Simulation summary

| formula | symmetry | case | theory | remark | result |
|---|---|---|---|---|---|
| Sc3Fe4Ge4 | Immm | - | DFT-PBE | - | net magnetic moment μ 0.0 μ_B/atom |
| MnFePtNi | Pmmm | - | PET-OMat-S (machine-learned potential) | - | minimum optical phonon frequency ω_min at the Γ point (imaginary modes negative) 130.2 cm⁻¹ |
| ordered Ge0.125Si0.875 | C2/m | (010) biaxial strain, ε = +0.75% | DFT (r2SCAN) | - | longest center-to-vertex distance in the Ge coordination polyhedron 2.412 Å; perpendicular strain ε_⊥ along the (010) normal -0.334 % |
| MgCd2SSe2 | Imm2 | -1.2% biaxial strain in the (001) plane | DFT (LDA) | doubtful | minimum optical phonon frequency ω_min at the Γ point (imaginary modes negative) 41.86 cm⁻¹ |